First-principles data

At the r2SCAN+rVV10 level, (B₂O₃)₀.₄₅(Al₂O₃)₀.₃₂(P₂O₅)₀.₂₃ glass (remark: a learned potential made the glass) shows a dens. of 2.280 g/cm3, a Young's modulus of 51.7 GPa, a cation coordination number (mean) of 3.69, a bond length averaged over all bonds of 1.558 Å and a ΔE_form of -2.70 eV/atom.
According to r2SCAN+rVV10, (SiO₂)₀.₇₂(Al₂O₃)₀.₀₈₆(SrO)₀.₁₃₇(Li₂O)₀.₀₅₇ glass (remark: a learned potential made the glass) has a dens. of 2.604 g/cm3, a Young's modulus of 67.1 GPa, a cation coordination number (mean) of 4.28, a bond length averaged over all bonds of 1.858 Å and a ΔE_form of -3.04 eV/atom.